Compound  Symmetry  Method  Result  experimental value
In3P2As  C222  GFN1-xTB (tight binding)  G_VRH 21.03 GPa; VRH Young's modulus 56.73 GPa; Poisson's ratio νH in the Hill approximation 0.349; calculated Vickers hardness (empirical relation) 3.176 GPa; speed of sound (longitudinal, polycrystalline) 4.285 km/s; transverse acoustic velocity vT in polycrystalline form 2.066 km/s  -
cubic PbHfO₃  -  DFT-PBE  G_VRH 86.04 GPa; VRH Young's modulus 220.1 GPa; elastic tensor component C11 324.4 GPa; elastic tensor component C12 86.47 GPa; elastic tensor component C44 69.11 GPa  -
B2 AlRh  Pm-3m  MACE-MPA-0 (machine-learned potential)  G_VRH 103.8 GPa; VRH Young's modulus 266.2 GPa; elastic tensor component C11 318.8 GPa; elastic tensor component C12 146.2 GPa; elastic tensor component C44 117.4 GPa; Poisson's ratio νH in the Hill approximation 0.282  -
Cs₂LiLaI₆  Fm-3m  MACE-MPA-0+D3(BJ) (machine-learned potential)  G_VRH 8.04 GPa; VRH Young's modulus 20.82 GPa; elastic tensor component C11 27.36 GPa; elastic tensor component C12 11.68 GPa; elastic tensor component C44 8.18 GPa  -
ordered Rb₀.₅K₀.₅DyS₂  C2/m  PET-OMat-S (machine-learned potential)  G_VRH 27.14 GPa; VRH Young's modulus 67.27 GPa  -
AuSn₃  Pm-3m  PET-MAD-S 1.6 (machine-learned potential)  G_VRH 9.87 GPa; VRH Young's modulus 28.04 GPa; elastic tensor component C11 63.96 GPa; elastic tensor component C12 55.97 GPa; elastic tensor component C44 17.79 GPa; Poisson's ratio νH in the Hill approximation 0.420  -
Bh CoPt  -  PET-OMat-S (machine-learned potential)  G_VRH 91.35 GPa; VRH Young's modulus 239.0 GPa; elastic tensor component C11 351.9 GPa; elastic tensor component C12 144.3 GPa; elastic tensor component C13 137.3 GPa; elastic tensor component C33 329.9 GPa  CoPt (phase not stated): Young's modulus 196.13 GPa (tempered after quenching, partly ordered)
vacancy-ordered double perovskite Rb₂ZrCl₆  -  DFT (r2SCAN)  G_VRH 7.87 GPa; VRH Young's modulus 20.00 GPa; elastic tensor component C11 22.28 GPa; elastic tensor component C12 10.69 GPa; elastic tensor component C44 9.66 GPa  -
ordered Zn₂Sn₀.₅Si₀.₅O₄  I-4  rigid-ion Morse (force field)  G_VRH 33.07 GPa; VRH Young's modulus 90.93 GPa; elastic tensor component C11 139.4 GPa; elastic tensor component C12 100.3 GPa; elastic tensor component C13 115.1 GPa; elastic tensor component C33 163.8 GPa  -
Mg₆S₄SeTe  P3m1  PET-MAD-S 1.6 (machine-learned potential)  G_VRH 19.07 GPa; VRH Young's modulus 50.90 GPa; elastic tensor component C11 78.13 GPa; elastic tensor component C12 41.67 GPa; elastic tensor component C13 33.37 GPa; elastic tensor component C33 88.51 GPa  -
InNbC₂  P6₃mc  PET-OMat-S+D3(BJ) (machine-learned potential)  G_VRH 39.72 GPa; VRH Young's modulus 109.1 GPa; elastic tensor component C11 227.3 GPa; elastic tensor component C12 141.5 GPa; elastic tensor component C13 87.37 GPa; elastic tensor component C33 212.1 GPa  -
BaLi2  P6/mmm  PET-OMat-S (machine-learned potential)  G_VRH 4.59 GPa; VRH Young's modulus 11.86 GPa; elastic tensor component C11 17.56 GPa; elastic tensor component C12 7.22 GPa; elastic tensor component C13 8.54 GPa; elastic tensor component C33 8.63 GPa  -
ordered AlP₀.₃₇₅As₀.₆₂₅  R3m  GFN1-xTB (tight binding)  G_VRH 31.45 GPa; VRH Young's modulus 81.78 GPa; elastic tensor component C11 118.1 GPa; elastic tensor component C12 47.39 GPa; elastic tensor component C13 39.29 GPa; elastic tensor component C33 126.2 GPa  -
Ti₂NbN₃  P-3m1  PET-OMat-S (machine-learned potential)  G_VRH 129.8 GPa; VRH Young's modulus 335.5 GPa; elastic tensor component C11 431.4 GPa; elastic tensor component C12 161.4 GPa; elastic tensor component C13 211.6 GPa; elastic tensor component C33 397.0 GPa  -
LaYAl2O6  P-3m1  MACE-MPA-0 (machine-learned potential)  G_VRH 35.46 GPa; VRH Young's modulus 98.52 GPa; elastic tensor component C11 149.7 GPa; elastic tensor component C12 137.7 GPa; elastic tensor component C13 133.7 GPa; elastic tensor component C33 268.9 GPa  -
ordered Hg₀.₂₅Cd₀.₇₅S₀.₅Se₀.₅  P3m1  MACE-MPA-0 (machine-learned potential)  G_VRH 14.16 GPa; VRH Young's modulus 38.31 GPa; elastic tensor component C11 63.61 GPa; elastic tensor component C12 37.12 GPa; elastic tensor component C13 28.84 GPa; elastic tensor component C33 74.19 GPa  -